Simulation summary

| Formula | Symmetry | Case | Theory | Atomic volume [Å3/atom] |
|---|---|---|---|---|
| Rb2SrOsO6 | Fm-3m | - | SevenNet-l3i5+D3(BJ) (machine-learned potential) | 17 |
| Bi3 S3 Sb1 Te3 | Pm, no. 6 | uniaxial strain ε = -0.8% along [010] | SevenNet-0+D3(BJ) (machine-learned potential) | 29 |
| BaHfS3 | C2/m | - | r2SCAN+SOC | 26 |
| O5 S1 Sb1 Sc1 Zn2 | P1, no. 1 | - | MACE-MPA-0 (machine-learned potential) | 13 |
| Au3 Na1 Te4 Zr1 | P4̄3m, no. 215 | - | SevenNet-l3i5 (machine-learned potential) | 33 |
| Cu2 Mg1 Si2 Y1 | P3̄m1, no. 164 | - | SCAN | 16 |
| Ba1 Ca1 Sr2 Te4 | P2/m, no. 10 | - | rMS-RPBEl | 39 |
| Ag1 Al2 Cu5 | P4/mmm, no. 123 | - | MS1 | 13 |
| Mo2 W1 | P1̄, no. 2 | (010)-plane biaxial strain: -1.5% | PET-MAD-S 1.6 (machine-learned potential) | 16 |
| As1 Ca1 P1 | P2₁/m, no. 11 | - | MACE-MPA-0 (machine-learned potential) | 22 |
| B4NP2Sb | P3m1 | - | PET-OMat-S (machine-learned potential) | 12 |
| Ag2 Hf1 Te4 Zn1 | I4̄, no. 82 | - | r2SCAN | 32 |